First-principles data

Compound & System & Method & Remark & Result \\
\hline
gas-phase reaction SeH(NHMe) → Se + MeNH2 & - & ωB97M-V//PBE0-D3(BJ) & not checked against measurements; the products need a change of spin & activation enthalpy at 298 K (one step) 149.3 kJ/mol; Gibbs energy of activation at 298 K and 1 bar (one step) 150 kJ/mol; Gibbs energy of activation at 500 K and 1 bar (one step) 151 kJ/mol; Gibbs energy of activation at 700 K and 1 bar (one step) 152 kJ/mol \\
a-TiO₂ with an OH site density of 4.1 sites/nm² & reaction O-H* + HfCp2Me2 → O-Hf(C5H5)Me2* + CpH (HfCp2Me2 = bis(cyclopentadienyl)dimethylhafnium), slab cell with a surface area of 1.46 nm² & optB88-vdW//r2SCAN+rVV10 & r2SCAN+rVV10 missed its lab check on barriers; one patch of a glass that a learned potential made & activation barrier (from the adsorbed state) 1.09 eV; transition-state energy (relative to the separated reactants) -0.16 eV \\
amorphous HfO2 with 6.7 OH per nm² & reaction [C2H5O]* + Hf(OtBu)4 → OtBu* + [C2H5O]Hf(OtBu)3 (Hf(OtBu)4 = tetrakis(tert-butoxo)hafnium) at a full inhibitor layer of ethanol (bound by EtOH + OH* → C2H5O* + H2O; 5.9 per nm²), 1.19 nm² cell, gas at 10 Pa & transition-state theory on r2SCAN+rVV10 & not checked against measurements; from a constrained structure, not a true saddle; one patch of a glass that a learned potential made; the constraint may raise the top; with estimated vibrations & log10 of the reaction probability per collision (250 °C) -31.2 \\
InGaZnO₄ (amorphous, quench rate = 3 K/ps) & Ga atom (with a share of the trapped electrons; neighbours O at 1.93, 2.03, 2.03 and 2.07 Å; nearest metal Ga at 2.60 Å; 1.21 Å from the defect) at an O vacancy holding one H (charge -1; as H on metal; the missing O was bonded to 1 In, 1 Ga and 2 Zn; nearest metals Ga at 1.2 Å, Ga at 1.7 Å, Ga at 2.8 Å, Zn at 3.0 Å and In at 3.3 Å) & r2SCAN ΔSCF & not checked against measurements; a learned potential made the glass; it may ionize in a larger cell; metals trap two of the electrons, and in HSE06 such forms are almost never as stable as charge +1; without the cell's charged background, about 0.2 eV higher per unit of positive charge & core-level Ga 2p binding-energy shift (relative to its element's mean in the defect-free film) -0.46 eV \\